* monoclinic C2H6Hg2O6S2 in No. 15, under 6 GPa pressure: LDA electron effective mass 0.72 m_e
* triclinic C18H8B2N4O4 in No. 2, under 2 GPa pressure: optB86b-vdW (remark: doubtful) electron effective mass 2.20 m_e
* cubic SrCaY4O8 in No. 216: GGA-PBEsol electron effective mass 0.44 m_e
* wurtzite gallium monophosphide in No. 186, strained +4.5% in shear between [1-100] and [0001]: LDA (remark: doubtful) electron effective mass 0.29 m_e [experiment: GaP (F-43m): electron mass = 0.25 m_e (n-type, cyclotron mass, B along [100], pulsed-field cyclotron resonance)]